DFT results

Cd₃PbSe₄ (No. 221), constrained to the Cd₃PbS₄ lattice | DFT-PBEsol | νH: 0.351 | polycrystalline longitudinal sound velocity: 4.329 km s⁻¹ | polycrystalline transverse sound velocity: 2.074 km s⁻¹ | θD^el: 250.9 K
LiHfRhSn (No. 216) | DFT (LDA) | νH: 0.284 | polycrystalline longitudinal sound velocity: 4.876 km s⁻¹ | polycrystalline transverse sound velocity: 2.680 km s⁻¹ | θD^el: 354.8 K
Hf4BO3 (Pm-3m), on the lattice of Hf4BN3 | DFT-PBEsol | νH: 0.311 | polycrystalline longitudinal sound velocity: 5.047 km s⁻¹ | polycrystalline transverse sound velocity: 2.642 km s⁻¹ | θD^el: 386.1 K
TiFe₂In (No. 123) | DFT-r2SCAN (remark: doubtful: it relaxed to a cell whose proportions differ from the given one's by over 8%) | νH: 0.388 | polycrystalline longitudinal sound velocity: 4.330 km s⁻¹ | polycrystalline transverse sound velocity: 1.852 km s⁻¹ | θD^el: 251.4 K
Sr₃Al (No. 123) | DFT-r2SCAN (remark: doubtful) | νH: 0.236
TaRuFeAl (No. 216) | optB88-vdW | νH: 0.270 | polycrystalline longitudinal sound velocity: 6.041 km s⁻¹ | polycrystalline transverse sound velocity: 3.389 km s⁻¹ | θD^el: 467.1 K
Cu₇Ag (No. 225) | DFT (LDA) | νH: 0.337 | polycrystalline longitudinal sound velocity: 5.334 km s⁻¹ | polycrystalline transverse sound velocity: 2.647 km s⁻¹ | θD^el: 390.5 K
antiperovskite Sc₃InN | DFT-HSE06 | νH: 0.183 | polycrystalline longitudinal sound velocity: 6.918 km s⁻¹ | polycrystalline transverse sound velocity: 4.311 km s⁻¹ | θD^el: 543.6 K
Sc₄SiTe₃ (No. 221) | DFT-PBEsol | νH: 0.272 | polycrystalline longitudinal sound velocity: 4.963 km s⁻¹ | polycrystalline transverse sound velocity: 2.776 km s⁻¹ | θD^el: 322.2 K
TiRuRhIn (No. 216) | DFT-r2SCAN | νH: 0.293 | polycrystalline longitudinal sound velocity: 5.838 km s⁻¹ | polycrystalline transverse sound velocity: 3.158 km s⁻¹ | θD^el: 421.4 K
TaCrIrNi (Pmmm) | DFT-PBEsol | νH: 0.291 | polycrystalline longitudinal sound velocity: 5.478 km s⁻¹ | polycrystalline transverse sound velocity: 2.973 km s⁻¹ | θD^el: 417.7 K
Cu7Sn (Fm-3m) | DFT-r2SCAN | νH: 0.364 | polycrystalline longitudinal sound velocity: 4.672 km s⁻¹ | polycrystalline transverse sound velocity: 2.161 km s⁻¹ | θD^el: 309.8 K
WTiCrC₃ (No. 187), P6̄m2 atomic arrangement with 14% mixed pairs | DFT-PBEsol | νH: 0.273 | polycrystalline longitudinal sound velocity: 7.721 km s⁻¹ | polycrystalline transverse sound velocity: 4.315 km s⁻¹ | θD^el: 672.6 K
TiMo4In (F-43m), on the lattice of TiFe4In | DFT-PBEsol | νH: 0.370 | polycrystalline longitudinal sound velocity: 7.857 km s⁻¹ | polycrystalline transverse sound velocity: 3.573 km s⁻¹ | θD^el: 512.9 K
vacancy-ordered double perovskite Cs₂PtBr₆ | PBEsol+U | νH: 0.255 | polycrystalline longitudinal sound velocity: 1.946 km s⁻¹ | polycrystalline transverse sound velocity: 1.117 km s⁻¹ | θD^el: 114.8 K
SnP₂ (No. 205) | DFT-PBEsol | νH: 0.294 | polycrystalline longitudinal sound velocity: 5.069 km s⁻¹ | polycrystalline transverse sound velocity: 2.740 km s⁻¹ | θD^el: 331.2 K
KBaAs (No. 216) | CAM-B3LYP | νH: 0.274 | polycrystalline longitudinal sound velocity: 3.480 km s⁻¹ | polycrystalline transverse sound velocity: 1.942 km s⁻¹ | θD^el: 188.1 K
Cd₃SbBr₃ (No. 221) | DFT-PBEsol | νH: 0.327 | polycrystalline longitudinal sound velocity: 3.450 km s⁻¹ | polycrystalline transverse sound velocity: 1.748 km s⁻¹ | θD^el: 193.1 K
LiCu3 (Pm-3m), on the lattice of AuCu3 | DFT-r2SCAN | νH: 0.290 | polycrystalline longitudinal sound velocity: 3.780 km s⁻¹ | polycrystalline transverse sound velocity: 2.056 km s⁻¹ | θD^el: 288.9 K
MgAgAs-type HfNiSn | BLYP | νH: 0.255 | polycrystalline longitudinal sound velocity: 4.738 km s⁻¹ | polycrystalline transverse sound velocity: 2.716 km s⁻¹ | θD^el: 331.8 K; vs measured: Poisson's ratio 0.223 (half-Heusler, polycrystal, hot-pressed)
Ti₂TaNbCo₂Al₁₀ (No. 139) | MACE-MPA-0 (machine-learned potential) | νH: 0.315 | polycrystalline longitudinal sound velocity: 6.288 km s⁻¹ | polycrystalline transverse sound velocity: 3.271 km s⁻¹ | θD^el: 439.5 K
ScPd₃B (No. 221) | HISS | νH: 0.460
Cs₂TlBiCl₆ (No. 225) | DFT-r2SCAN | νH: 0.386
CoPSe (No. 198) | DFT-r2SCAN | νH: 0.171 | polycrystalline longitudinal sound velocity: 6.897 km s⁻¹ | polycrystalline transverse sound velocity: 4.346 km s⁻¹ | θD^el: 584.3 K